DFT results

## MnCaOS (Cmc2$_1$), at a temperature of 300 K
DFT (r2SCAN) results
grain-interior phonon thermal conductivity parallel to a at 100 nm grain size: 4.7 W/m·K
grain-interior phonon thermal conductivity parallel to b at 100 nm grain size: 2.7 W/m·K
lattice thermal conductivity along the c axis within a single 100 nm grain: 2.6 W/m·K